Calculated properties

formula; case; theory; remark; lower limit of log10 of the uptake rate on TiN(100) over that on SiO2 (250 °C); lower limit of log10 of the uptake rate on TiN(100) over that on SiO2 (350 °C); upper limit of log10 of the uptake rate on TiN(100) over that on SiO2 (250 °C); upper limit of log10 of the uptake rate on TiN(100) over that on SiO2 (350 °C)
bare TiN(100) vs. amorphous SiO2 (4.1 OH nm⁻²); "initial uptake of (1-ethyl-1,4-cyclohexadiene)(ethylbenzene)ruthenium after the inhibitor aniline (100 Pa; a full layer wherever it stays), precursor pressure at the surface 10 Pa"; transition-state theory on optB88-vdW//r2SCAN+rVV10 (no better than guessing on published processes); "r2SCAN+rVV10 missed its lab check on sticking probabilities; first steps on ideal surfaces, not a film's selectivity; one patch of a glass that a learned potential made; the limits are for a further step that takes 1 s or no time; the reference surface relaxed to a lower form; the slab has a lower form; this approach missed its lab check on selectivity; uptake on SiO2 is rough; uptake on TiN(100) is rough"; -56.8; -48.5; -52.2; -42.6